Computed values

Task: estimate the r²SCAN ΔSCF on r²SCAN+rVV10 geometries result for a surface Ru atom (bonded to 9 Ru, and to N and Si of the adsorbate; 1.2 Å below the adsorbate-free surface's top heavy atom) beside reacted SiH2(NEt2)2 (split into C8H20N2Si (on O and Ru) and 2 × H (on Ru)) on Ru(0001)-(2×2) with 0.25 ML of O in hcp sites (adsorption density 0.57 nm⁻²) (remark: its lab check passed, but had no case like this; other products may be lower).
Answer: EB(Ru 3d5/2) (EF = 0, calibrated to one experimental line) 279.89 eV, ruthenium 3d5/2 core-electron binding energy shift (ΔCEBE) from the same level in the substrate -0.10 eV, Ru 3d5/2 BE shift from the substrate line (initial-state part only) -0.10 eV and final-state contribution to the Ru 3d5/2 core-level shift relative to the substrate peak 0.00 eV